## Sr4SnRu3O12 (space group P21/c)
r²SCAN results
volume: 12.4 Å3/atom

## MgZr2SiSb2 (space group #115)
r²SCAN results
volume: 22.2 Å3/atom

## YCdSbTe (space group #156)
HSE06 results
volume: 32.5 Å3/atom

## Nb3SeBr5 (space group #2), spin-unpolarized
r2SCAN+D4 results
volume: 25.5 Å3/atom

## Ti2Mn3Pt5Sb5 (space group Imm2)
r²SCAN results
volume: 20.1 Å3/atom

## CePd2Al5 (space group #71)
r²SCAN results
volume: 18.3 Å3/atom

## GdRh2Pb (space group #225)
r²SCAN results
volume: 19.1 Å3/atom

## ZnMnO3 (space group #161)
r2SCAN+U results
volume: 9.5 Å3/atom